Calculations on H2 adsorbed on amorphous HfO2 with 6.7 OH per nm², carrying the product of O-H* + Ru(EtCp)(dmpd) → O-Ru(EtCp)* + Hdmpd (1.19 nm² cell) with ωB97M-V//r2SCAN+rVV10 (remark: not checked against measurements; one patch of a glass that a learned potential made; the reference surface relaxed to a lower form) yield a molecular ΔE_ads (negative for binding) of -0.22 eV.